- cuprite Cu2O, chlorine replacing oxygen adjacent to chlorine replacing oxygen, net charge 0 e: r2SCAN Bader charge on a single Cu atom at 1.3 Å from the defect centre 0.40 e, mean QTAIM charge q(Cu) of 2 atoms 1.8 Å from the centre of the defect 0.45 e, Cu Bader charge averaged over 2 atoms of the type with the lower signed value among 2 types 3.0 Å from the defect center 0.28 e, Bader charge of one Cu atom 3.0 Å from the defect center (higher value of the 2 types at that distance) 0.58 e, Bader charge on a single O atom at 3.1 Å from the defect centre -1.10 e, Bader charge on a single Cu atom at 3.3 Å from the defect centre 0.29 e